formula, space group, system, functional, Hill shear modulus [GPa], Young's modulus (Voigt–Reuss–Hill average) [GPa], ν_H, longitudinal wave speed c_L in a polycrystal [km s⁻¹], isotropic aggregate V_S [km s⁻¹], Debye characteristic temperature from elastic data [K]
Ni6SnSb, Fm-3m, 1 + 1 superlattice, PET-OMat-S (machine-learned potential), 71.01, 186.5, 0.314, 5.232, 2.727, 387.5